Calculated properties

r²SCAN run on Ta atom dissolved interstitially in amorphous Si2N2O, charge state 0, ground-state site in each structural model, averaged over models (remark: this method missed its lab check; a learned potential made the glass; the guest binds to a flaw of the glass in some cells) finished: NN distance around Ta = 2.00 Å